Computed values

## single Hf adatom on freestanding single-layer h-BN with an B-centred tetravacancy (central B and its three neighbours removed), as adsorbed
r2SCAN+rVV10 results
QTAIM charge of Hf: 1.51 e
site-projected moment of Hf (Hirshfeld scheme): 0.00 μ_B
total magnetization: 0 μ_B
distance of closest approach between Hf and B atoms: 2.38 Å
distance of closest approach between Hf and N atoms: 2.60 Å

## 96° (1 1 3̄)/(1̄ 2 0) asymmetric grain boundary in C54-TiSi₂, a-axis shortest, c-axis longest
r2SCAN results
remark: not checked against measurements; a lower structure may exist
grain boundary energy (γgb): 1.43 J/m2